Simulation summary

CaPd₆Bi (Fm-3m, cubic)
functional: r2SCAN meta-GGA
magnetic moment: 0.00 μB/atom

PaPt2In (Fm-3m)
functional: r2SCAN meta-GGA
magnetic moment: 0.00 μB/atom

AcPtSn (Pnma, orthorhombic)
functional: r2SCAN+rVV10
magnetic moment: 0.00 μB/atom

ordered W₀.₅Mo₀.₅O₃ (P2₁, monoclinic)
functional: r2SCAN+rVV10
magnetic moment: 0.00 μB/atom

ZnAl₂Ir₂O₇ (R3m, rhombohedral)
functional: r2SCAN meta-GGA
magnetic moment: 0.00 μB/atom

RbAu₄Sn₅ (P6₃/mmc, hexagonal)
functional: r2SCAN meta-GGA
magnetic moment: 0.00 μB/atom

LuOs2Si2 (I4/mmm)
functional: r2SCAN+rVV10
magnetic moment: 0.00 μB/atom

Na3NbI2F6 (P-3)
functional: r2SCAN+rVV10
magnetic moment: 0.00 μB/atom